compound  space group  system  functional  volume per atom [Å³ per atom]
GeScSbTe₄  I4̄m2, tetragonal  +1.5% uniaxial strain along [001]  PW91  31.4
PbSi₄C₃Ge₂  R3m, rhombohedral  at 2 GPa  GFN1-xTB (tight binding)  15.8